DFT results

amorphous In-Ga-Zn-O (In:Ga:Zn = 3:1:2), Zn atom (neighbours O at 1.92, 1.95, 2.07 and 2.12 Å; H at 1.79 Å; nearest metal In at 3.12 Å; 1.79 Å from the defect) at interstitial H (charge 0; as H on metal; nearest metals Zn at 1.7 Å, Zn at 1.8 Å, Zn at 3.0 Å, In at 3.6 Å and In at 3.7 Å) / LAK on r2SCAN geometries (remark: a learned potential made the glass; the structure isn't a minimum in HSE06; this form is never the stable one in HSE06) / s-orbital spin population in the atom's PAW sphere -0.015 electrons / α minus β p-electron population in the atom's PAW sphere -0.010 electrons / on-site d spin population (PAW sphere) 0.112 electrons